compound, space group, functional, remark, heat of formation [eV/atom]
P₂TeO₈, "Pnnm, No. 58", DFT (LDA), doubtful: it includes the strain energy of another functional's geometry, -1.80
HfSnS4, Imma, PET-OMAD-S (machine-learned potential), -, -0.97
ordered InSe₀.₇₅S₀.₂₅, "P3m1, No. 156", rSCAN, doubtful: it includes the strain energy of another functional's geometry, -0.67
CaZnO₂, "P3m1, No. 156", SevenNet-0 (machine-learned potential), -, -2.10